{"formula": "InSbSSe2", "sg": "P3m1", "xc": "HSE06+BSE", "median of the optical transition energies [eV]": 3.326}
{"formula": "AuNCO", "sg": "Pm, monoclinic", "xc": "r2SCAN+rVV10", "median of the optical transition energies [eV]": 3.838}
{"formula": "sodium hydrogen selenide", "sg": "P4mm, tetragonal", "xc": "M06-HF", "remark": "doubtful: differences from other cells or methods may come from unequal k-meshes, smearings or other settings", "median of the optical transition energies [eV]": 12.06}
{"formula": "ordered HfFeIrAl₀.₅Ga₀.₅", "sg": "P4̄m2, tetragonal", "xc": "mTASK", "median of the optical transition energies [eV]": 2.591}
{"formula": "Sr₂TeSe₂", "sg": "I4/mmm, tetragonal", "xc": "DFT (PBEsol)", "median of the optical transition energies [eV]": 3.813, "hole effective mass (harmonic mean over directions) [mₑ]": 0.510}
{"formula": "strontium fluorosilicate", "sg": "R3̄, rhombohedral", "xc": "DFT (PBEsol)", "median of the optical transition energies [eV]": 16.70}
{"formula": "bismuth fluoride", "sg": "P6₃/mmc, hexagonal", "case": "P = 2.5 GPa", "xc": "HSE06+BSE", "median of the optical transition energies [eV]": 7.152}
{"formula": "SbN₃", "sg": "R3, rhombohedral", "xc": "HSE06+BSE", "median of the optical transition energies [eV]": 3.899}
{"formula": "gold trichloride", "sg": "P2₁/c, monoclinic", "case": "+3% shear deformation between [001] and [010]", "xc": "OFR2", "median of the optical transition energies [eV]": 4.153}
{"formula": "GeTiO₃", "sg": "P4mm, tetragonal", "case": "in the GeZrO₃ lattice", "xc": "DFT (PBEsol)", "median of the optical transition energies [eV]": 5.729}
{"formula": "KAgPtF6", "sg": "P312", "case": "+1% biaxial strain in the (0001) plane", "xc": "DFT (PBEsol)", "median of the optical transition energies [eV]": 6.917, "ΔE vs. the undeformed cell [meV atom⁻¹]": 0.586, "mean in-plane normal stress in the tension-positive convention [GPa]": 0.607}
{"formula": "beta-SrGeP₂O₈", "case": "(001) in-plane biaxial strain of +2.4%", "xc": "r2SCAN meta-GGA", "median of the optical transition energies [eV]": 12.79, "ΔE vs. the undeformed cell [meV atom⁻¹]": 9.717, "mean in-plane normal stress in the tension-positive convention [GPa]": 5.545}
{"formula": "WCaS₄", "sg": "I4₁/a, tetragonal", "xc": "r2SCAN meta-GGA", "median of the optical transition energies [eV]": 4.088}
{"formula": "TeO3", "sg": "P6322", "xc": "r2SCAN meta-GGA", "remark": "doubtful: two programs disagree under PBEsol", "median of the optical transition energies [eV]": 8.412}
{"formula": "RbBrI₆", "sg": "R3̄m, rhombohedral", "xc": "DD-RSH-CAM", "remark": "doubtful", "median of the optical transition energies [eV]": 4.369}
{"formula": "rhombohedral double perovskite TaBiBa₂O₆", "case": "P = 6 GPa", "xc": "revTPSS", "median of the optical transition energies [eV]": 6.769}
{"formula": "LiRbGeF₆", "sg": "P312, trigonal", "case": "(112̄0) in-plane biaxial strain of +3%", "xc": "r2SCAN meta-GGA", "median of the optical transition energies [eV]": 16.75, "ΔE vs. the undeformed cell [meV atom⁻¹]": 3.221, "mean in-plane normal stress in the tension-positive convention [GPa]": 1.497}
{"formula": "Sc2VAsO8", "sg": "Amm2", "case": "+2.25% biaxial strain in the (001) plane, other dimensions held", "xc": "r2SCAN meta-GGA", "median of the optical transition energies [eV]": 7.496, "mean in-plane normal stress in the tension-positive convention [GPa]": 5.165}
{"formula": "MgK₂IBr₃", "sg": "Immm, orthorhombic", "case": "P = 1.5 GPa", "xc": "r2SCAN meta-GGA", "median of the optical transition energies [eV]": 8.689}
{"formula": "Mg5S4Te", "sg": "I-4", "xc": "r2SCAN meta-GGA", "median of the optical transition energies [eV]": 7.016}
{"formula": "Bi2SeO6", "sg": "Ccce", "xc": "TASK", "median of the optical transition energies [eV]": 8.116}
{"formula": "carbon dioxide", "sg": "P4₂/mnm, tetragonal", "xc": "LAK", "median of the optical transition energies [eV]": 10.06}
{"formula": "copper(I) dicyanamide", "sg": "Cmcm, orthorhombic", "case": "+3.6% shear deformation between [001] and [100]", "xc": "r2SCAN meta-GGA", "median of the optical transition energies [eV]": 5.548}
{"formula": "silver orthophosphate", "sg": "P4̄3n, cubic", "case": "-1.6% strain applied along the [001] axis", "xc": "DFT (PBEsol)", "median of the optical transition energies [eV]": 6.475, "ΔE vs. the undeformed cell [meV atom⁻¹]": 0.631, "uniaxial stress (tension positive) [GPa]": -0.893}
{"formula": "Pb₂ZrCaO₆", "sg": "F4̄3m, cubic", "xc": "SCAN", "median of the optical transition energies [eV]": 6.351}
{"formula": "RbK₂AsF₆", "sg": "Fm3̄m, cubic", "xc": "G0W0+BSE", "median of the optical transition energies [eV]": 9.609}
{"formula": "Mg2PN3", "sg": "Cmc21", "xc": "r2SCAN meta-GGA", "median of the optical transition energies [eV]": 9.949}
{"formula": "CaBi2TiO6", "sg": "R3", "case": "at 8 GPa", "xc": "DFT (PBEsol)", "median of the optical transition energies [eV]": 5.744}
{"formula": "Ta₃SBr₇", "sg": "Cm, monoclinic", "case": "-1.5% strain applied along the [010] axis", "xc": "OFR2", "median of the optical transition energies [eV]": 4.754}
{"formula": "Ga₅AlN₅As", "sg": "P6̄m2, hexagonal", "xc": "r2SCAN+D3(BJ)", "median of the optical transition energies [eV]": 5.053}
{"formula": "Al4CO4", "sg": "Cmc21", "case": "+1% uniaxial strain along [100]", "xc": "r2SCAN meta-GGA", "median of the optical transition energies [eV]": 9.741, "ΔE vs. the undeformed cell [meV atom⁻¹]": 0.862, "uniaxial stress (tension positive) [GPa]": 2.307}
{"formula": "VRbBr₆", "sg": "F4̄3m, cubic", "xc": "DFT (PBEsol)", "median of the optical transition energies [eV]": 0.958, "Voigt-Reuss-Hill Poisson ratio ν_VRH": 0.381, "longitudinal acoustic velocity (polycrystalline average) [km s⁻¹]": 1.827, "shear sound speed (polycrystalline) [km s⁻¹]": 0.800, "Debye temperature ΘD from the average sound velocity [K]": 83.88}